First-principles data

Q: What does r2SCAN+rVV10 give for L12 AgCu3 (Pm-3m)?
A: The average DOS within approximately ±0.4 eV of the Fermi level is 0.296 states/eV per atom.

Q: What does vdW-DF3-opt2 give for a (0 0 1)-oriented Ni1 Rh8 surface (#139) (thickness t = 7.5 Å)?
A: The average DOS within approximately ±0.2 eV of the Fermi level is 1.939 states/eV per atom.

Q: What does GGA-PBEsol give for Ga2AlP3 (F222)?
A: The average DOS within approximately ±0.4 eV of the Fermi level is 0.317 states/eV per atom.

Q: What does WC give for Hg substituting for Zn (site 1 of 3) in Mg2Zn5O7 (Imm2) (1 in 10) (remark: doubtful: it includes the strain energy of another functional's geometry)?
A: The substitution energy E_sub is 2.53 eV.